First-principles data

Pd8InSb2 (C2/m, No. 12) | r2SCAN | states at the Fermi level: 0.37 per eV per atom
Au3GeSb (C2/m, No. 12) | r2SCAN | states at the Fermi level: 0.30 per eV per atom
Sc4FeCu3 (P4/mmm, No. 123) | r2SCAN | states at the Fermi level: 0.88 per eV per atom
Hf3Te4 (C2/m, No. 12) | r2SCAN+rVV10 | states at the Fermi level: 0.41 per eV per atom
Ba2MgIn7 (P-4m2, No. 115) | r2SCAN | states at the Fermi level: 0.27 per eV per atom
FeIr3 (Pmmm, No. 47) | r2SCAN | states at the Fermi level: 0.87 per eV per atom
PdPt2Ga2 (C2/m, No. 12) | r2SCAN | states at the Fermi level: 0.25 per eV per atom
Sr2Ru2GeSi (P4mm, No. 99) | r2SCAN | states at the Fermi level: 0.26 per eV per atom
Sr2Au3 (Immm, No. 71) | r2SCAN | states at the Fermi level: 0.41 per eV per atom
KCoTaSe3 (P21/m) | r2SCAN | states at the Fermi level: 0.14 per eV per atom
Ni(O2)Cl (P-1) | r2SCAN+U+rVV10 | states at the Fermi level: 0.36 per eV per atom
W9CoAl3C3 (P63/mmc) | r2SCAN | states at the Fermi level: 0.44 per eV per atom
Nb6Cr5Mn (Immm) | r2SCAN | states at the Fermi level: 0.82 per eV per atom
Pd5AlSi (P4/mmm) | r2SCAN | states at the Fermi level: 0.25 per eV per atom
MgRh2Ga4 (P42/mnm, No. 136) | r2SCAN | states at the Fermi level: 0.33 per eV per atom
SrRhCu (Imma) | r2SCAN | states at the Fermi level: 0.63 per eV per atom
Zr7Ta (Fm-3m, No. 225) | r2SCAN | states at the Fermi level: 1.33 per eV per atom
Ba8InAl2 (Immm, No. 71) | r2SCAN | states at the Fermi level: 0.48 per eV per atom
Sc4NiPd3 (P4/mmm) | r2SCAN | states at the Fermi level: 0.62 per eV per atom
Dy7Co4InGe12 (P4/m, No. 83) | r2SCAN | states at the Fermi level: 0.42 per eV per atom
Y3O (P6322, No. 182) | r2SCAN | states at the Fermi level: 0.86 per eV per atom
Ba2Au5Ge (Imm2, No. 44) | r2SCAN | states at the Fermi level: 0.34 per eV per atom
PtSe4 (P21/c, No. 14) | r2SCAN+rVV10 | states at the Fermi level: 0.21 per eV per atom
Sc2Ni2Rh4C (I4/mmm) | r2SCAN | states at the Fermi level: 0.52 per eV per atom